PBE predicts that the (010) surface plane of orthorhombic WVSi₄ (#65) (15.6 Å thick film) (remark: doubtful: it includes the strain energy of another functional's geometry) has a surface energy of 2.4 J/m2.
SevenNet-l3i5 (machine-learned potential) predicts that the (100) surface of AlSb (I-4m2) (10.9 Å film) has a surface energy of 0.4 J/m2.
PET-OMAD-S (machine-learned potential) gives the (110) surface plane of fcc Cu (8.8 Å thick film) a surface energy of 2.0 J/m2. In the lab, Cu (Fm-3m) shows a mean surface energy of 1.7 J/m² (approximate, solid-vapour).
PET-MAD-S 1.6 (machine-learned potential) predicts that the (100) surface plane of tetragonal GaSb (#119) (10.9 Å thick film) has a surface energy of 0.4 J/m2.
PBE predicts that the (110) surface plane of chalcopyrite-type ZnGeP₂ (5.8 Å thick film) has a surface energy of 0.8 J/m2.
PBEsol gives the (001) surface of NbW2Si6 (C2/m) (9.0 Å film) (remark: doubtful: it includes the strain energy of another functional's geometry) a surface energy of 2.8 J/m2.
PET-OMat-S (machine-learned potential) gives the (101̄0) surface plane of wurtzite ZnSe (14.0 Å thick film) a surface energy of 0.3 J/m2. Experimentally, ZnSe (F-43m) has a surface energy of 0.6 J/m² ((110) face, fracture energy, fracture experiments).
EAM (force field) predicts that the (010) surface plane of orthorhombic CuAl₂ (#63) (11.7 Å thick film) has a surface energy of 1.3 J/m2.
PBEsol gives the (112̄0) surface plane of rhombohedral NaSbSeTe (#160) (4.2 Å thick film) a surface energy of 0.2 J/m2.
r²SCAN+D4 gives the (101̄0) surface plane of wurtzite CdTe (16.2 Å thick film) a surface energy of 0.3 J/m2.
LDA predicts that the (010) surface plane of CaC₂-II (#15) (4.1 Å thick film) (remark: doubtful: it includes the strain energy of another functional's geometry) has a surface energy of 1.0 J/m2.
PBEsol gives the (112̄0) surface plane of hexagonal NiPd (#187) (6.6 Å thick film) a surface energy of 1.9 J/m2.
PET-MAD-S 1.6 (machine-learned potential) predicts that the (112̄0) surface plane of trigonal AlGaNP (#156) (5.3 Å thick film) has a surface energy of 0.7 J/m2.
PBE predicts that the (11-20) surface of TiS (P-6m2) (11.4 Å film) has a surface energy of 1.7 J/m2.
PET-OMat-S (machine-learned potential) gives the (101) surface plane of tetragonal Zr₂Si (#140) (10.3 Å thick film) a surface energy of 1.9 J/m2.
CHGNet 0.3.0 (machine-learned potential) gives the (100) surface of PtNiSi2 (Pmn21) (7.0 Å film) a surface energy of 0.9 J/m2.
PBE gives the (001) surface of reidite (ZrSiO4) (I41/a) (8.0 Å film) a surface energy of 0.8 J/m2.
PET-MAD-S 1.6 (machine-learned potential) predicts that the (001) surface plane of CrB-type CaSi (#63) (3.9 Å thick film) has a surface energy of 0.9 J/m2.
PET-MAD-S 1.6 (machine-learned potential) gives the (112̄0) surface plane of trigonal KRbGeF₆ (#156) (8.8 Å thick film) a surface energy of 0.4 J/m2.
PBEsol gives the (112̄0) surface plane of rhombohedral TiAu₂MgGe₂ (#160) (4.3 Å thick film) a surface energy of 1.2 J/m2.
PET-OMAD-S (machine-learned potential) predicts that the (112̄0) surface plane of h-WO₃ (#191) (8.7 Å thick film) has a surface energy of 1.3 J/m2.
SevenNet-0 (machine-learned potential) gives the (112̄0) surface plane of rhombohedral AuPt (#166) (8.4 Å thick film) a surface energy of 1.4 J/m2.
r2SCAN predicts that the (010) surface plane of orthorhombic WNb₂TaO₈ (#35) (10.5 Å thick film) (remark: doubtful: it includes the strain energy of another functional's geometry) has a surface energy of 1.4 J/m2.
r²SCAN+D3(BJ)-ATM gives the (112̄0) surface plane of trigonal GaAlCu₂O₄ (#164) (7.4 Å thick film) a surface energy of 1.5 J/m2.
PBEsol predicts that the (110) surface plane of CsCl-type RhFe (6.3 Å thick film) has a surface energy of 2.3 J/m2.
PBEsol gives the (112̄0) surface plane of rhombohedral MoNaSO (#160) (4.6 Å thick film) a surface energy of 0.5 J/m2.
MACE-MPA-0 (machine-learned potential) predicts that the (110) surface plane of body-centered cubic Nb (4.6 Å thick film) has a surface energy of 2.0 J/m2. Experimentally, Nb (Im-3m) has a mean surface energy of 2.1 J/m² (high temperature, printed temperature unit doubtful).
PBE gives the (112̄0) surface plane of trigonal Si₂CGe (#156) (3.5 Å thick film) a surface energy of 0.3 J/m2.
PET-OMAD-S+D3(BJ) (machine-learned potential) predicts that the (100) surface of NbAs2 (C2/m) (16.4 Å film) has a surface energy of 2.2 J/m2.
SevenNet-0 (machine-learned potential) gives the (001) surface of CeTe (Fm-3m) (12.5 Å film) a surface energy of 0.3 J/m2.
PBE predicts that the (100) surface of Th2S3-type Ti2O3 (Pnma) (15.8 Å film) has a surface energy of 1.2 J/m2.
MACE-MPA-0 (machine-learned potential) gives the (112̄0) surface plane of trigonal Zn₄SSe₂Te (#156) (10.0 Å thick film) a surface energy of 0.2 J/m2.